Calculated properties

crystal & symmetry & functional & total-energy difference E − E_P21 [meV/atom] \\
\hline
ordered Hf$_{0.5}$Zr$_{0.5}$O$_2$ & P2$_1$/c & RPBE & 23.06 \\
SiO$_2$ & P6$_2$22 & BKS (force field) & -56.48 \\